Formula  Case  Method  Remark  Highest overall energy barrier for domain-wall motion past the defect in the easier direction [eV]  Highest overall energy barrier for domain-wall motion past the defect in the harder direction [eV]  Domain-wall motion barrier without the defect, for the same wall area [eV]
Mg in place of Al paired with O in place of N at the 180° domain wall on (10-10) in wurtzite AlN  the zigzag inversion boundary IDB*, charge 0, defect at (0.333, 0.667, 0) and (-0.333, 0.333, 0) of the non-polar parent's cell, one defect per 185 Å² of wall, wall moving held flat  r²SCAN on r²SCAN+rVV10 geometries  not checked against measurements  6.232  6.232  6.017